Calculated properties

Compound, Space group, System, Method, Average outward movement of the atoms coordinating the defect site [Å], max. displacement of host atoms [Å]
YScInN₃ (yttrium scandium indium nitride), #156, "neutral antisite In on the Y sublattice, calculated in a cell of 24 atoms", DFT (PBEsol), 0.004, 0.039
rhombohedral GeSb₂Te₄, -, "neutral antisite Te on the Ge sublattice, calculated in a cell of 28 atoms", DFT (PBE), 0.113, 0.113